{"compound": "BaMg(SO4)2", "space_group": "R-3", "method": "r2SCAN shifted to the HSE06 gap", "onset of direct absorption at 1 per μm [eV]": 8.73, "calculated onset above band gap [eV]": 0.57, "onset of direct absorption at 10 per μm [eV]": 8.85, "direct absorption at 589 nm [per μm]": 0.00, "efficiency of an ideal solar cell 0.5 μm thick by direct absorption [%]": 0.0}